First-principles data

A (10-11) slab of IrRh₂In₄ (approximately 8 Å thick, indexed in the unit cell of the ordered structure) was studied in r2SCAN meta-GGA, where its theoretical band gap Eg equals 0.0 eV.
a Ce₂Pd₂Pb(100) slab (space group P4/mbm) (t_film = 11.7 Å) was studied in HSEsol, where its theoretical band gap Eg equals 0.0 eV.